Within r²SCAN, a 2D slab of WMo2ReS8 (uniaxially strained by +1% along a shortest lattice vector) is found to have an in-plane lateral strain of -0.322 %.